Simulation summary

With PBEsol+D3, we obtain for a neutral Sb-on-B antisite in GaBPSb (space group P3m1) (36-atom cell, from the pure elements) (remark: doubtful: it includes the strain energy of another functional's geometry) a defect formation energy of 2.58 eV. Calculations on the (100) surface plane of RbMgSb (space group P4/nmm, tetragonal) (17.0 Å thick layer) with hybrid DFT (HSE06) yield a calculated smallest direct gap of 1.496 eV. With DFT (LDA), we obtain for the (010) surface plane of WAs$_{2}$ (space group C2/m, monoclinic) (8.2 Å thick layer) a work function of 4.88 eV. Calculations on PbS (space group P6$_{3}$/mmc, hexagonal) with hybrid DFT (HSE06) yield a calculated smallest direct gap of 0.209 eV. Experiment gives PbS (rocksalt, Fm-3m) a smallest direct gap of 0.41 eV (300 K, direct). Calculations on FeNiGa$_{6}$ (space group Pmn2$_{1}$, orthorhombic) with SCAN+rVV10 (remark: doubtful: it includes the strain energy of another functional's geometry) yield an energy of mixing from NiGa3 and FeGa3 in the P42/mnm structure of -8.719 meV/atom. Calculations on the (010) surface of Ag2CdSiSSe3 (space group Cm) (8.2 Å film) with DFT (LDA) yield a calculated smallest direct gap of 1.129 eV. With BEEF-vdW, we obtain for the (100) surface plane of Ti$_{5}$WZn$_{2}$ (space group I4/mmm, tetragonal) (4.5 Å thick layer) (remark: doubtful: it includes the strain energy of another functional's geometry) a surface energy of 1.91 J/m2. Calculations on the (010) surface plane of TiNbRu$_{3}$Al (space group Amm2, orthorhombic) (8.6 Å thick layer) with rMS-RPBEl yield a density of states within about 0.2 eV of the Fermi level of 0.671 states/eV per atom.